DFT results

1. 4H-SiC(0001):OH, with a 1:1 ratio of OH to top-layer Si atoms, ordered monolayer of the silanetriol C11H27NO3Si (O-H* + R-Si(OH)3 → O-Si(OH)2R* + H2O, R = 11-aminoundecyl): optB88-vdW on rev-vdW-DF2 geometries (remark: not checked against measurements; on the hexagonally stacked one of this polytype's two terraces; the silanes aren't cross-linked; a small difference, which magnifies errors) reaction energy per added molecule (on going from 3.49 to 4.07 per nm², negative if favourable) -2.1 eV, reaction energy per added molecule (on going from 4.07 to 4.88 per nm², negative if favourable) 1.5 eV
2. bare monoclinic ZrO2(001), ordered monolayer of the phosphonic acid C10H6F17O3P (R-PO(OH)2 → RPO3H* + H*, R = 1H,1H,2H,2H-perfluorodecyl, H* on a surface anion): rev-vdW-DF2 (remark: not checked against measurements; the surface may rebuild to a lower form; a small difference, which magnifies errors; at one density or more, protons moved, so the layer isn't quite the equation's product; at one density or more, includes a rearrangement of the surface; at one density or more, the reference surface relaxed to a lower form) reaction energy per added molecule (on going from 1.86 to 2.48 per nm², negative if favourable) -3.3 eV
3. adsorbate-free Ir(111) surface, ordered monolayer of the sulfonic acid C8H18O3S (R-SO3H → RSO3* + ½ H2, R = octyl): r2SCAN+rVV10 on rev-vdW-DF2 geometries (remark: not checked against measurements; a thicker slab probably binds a little more strongly; a small difference, which magnifies errors) reaction energy per added molecule (on going from 3.93 to 4.49 per nm², negative if favourable) -1.9 eV, reaction energy per added molecule (on going from 4.49 to 5.24 per nm², negative if favourable) -1.3 eV
4. clean monoclinic WO3(001), ordered monolayer of the phosphonic acid C6H6F9O3P (R-PO(OH)2 → RPO3H* + H*, R = 1H,1H,2H,2H-perfluorohexyl, H* on a surface anion): r2SCAN+rVV10 on rev-vdW-DF2 geometries (remark: not checked against measurements; a small difference, which magnifies errors; at one density or more, protons moved, so the layer isn't quite the equation's product) reaction energy per added molecule (on going from 1.84 to 3.69 per nm², negative if favourable) -2.5 eV
5. adsorbate-free Rh(111) surface, ordered monolayer of the phosphonic acid C12H24F3O3P (R-PO(OH)2 → RPO3H* + ½ H2, R = 12,12,12-trifluorododecyl): r2SCAN+rVV10 on rev-vdW-DF2 geometries (remark: not checked against measurements; a small difference, which magnifies errors) reaction energy per added molecule (on going from 3.22 to 4.02 per nm², negative if favourable) -3.0 eV, reaction energy per added molecule (on going from 4.02 to 4.60 per nm², negative if favourable) -2.3 eV
6. bare rutile GeO2(110), ordered monolayer of the thiol C10H5F17S (R-SH → RS* + H*, R = 1H,1H,2H,2H-perfluorodecyl, H* on a surface anion): BEEF-vdW on rev-vdW-DF2 geometries (remark: not checked against measurements; sensitive to the slab's thickness; a small difference, which magnifies errors) reaction energy per added molecule (on going from 2.24 to 2.80 per nm², negative if favourable) -2.5 eV, reaction energy per added molecule (on going from 2.80 to 3.74 per nm², negative if favourable) -0.3 eV
7. bare Mo2N(001) in its β phase, ordered monolayer of the carboxylic acid C19H38O2 (R-COOH → RCOO* + ½ H2, R = octadecyl): rev-vdW-DF2 (remark: not checked against measurements; r2SCAN+rVV10's magnetism here may be an artefact; the uncoated surface has a lower, rebuilt form; a small difference, which magnifies errors) reaction energy per added molecule (on going from 3.69 to 5.54 per nm², negative if favourable) -3.9 eV
8. H-saturated diamond(111) with a single H bonded to each surface C atom, ordered monolayer of the alkyne C12H5F17 (C-H* + R-C≡CH → C-CH=CHR*, R = 1H,1H,2H,2H-perfluorodecyl): r2SCAN+rVV10 on rev-vdW-DF2 geometries (remark: not checked against measurements; a small difference, which magnifies errors) reaction energy per added molecule (on going from 2.61 to 3.04 per nm², negative if favourable) -3.2 eV, reaction energy per added molecule (on going from 3.04 to 3.65 per nm², negative if favourable) -2.0 eV